Simulation summary

1. Y3GaTe2 (No. 71): r2SCAN+rVV10 electrons per atom (filled shells, Te 5s) 1.6, band centre from the Fermi level (filled shells, Te 5s) -12.31 eV, electrons per atom (filled shells, Te 5p) 4.5, band centre from the Fermi level (filled shells, Te 5p) -3.95 eV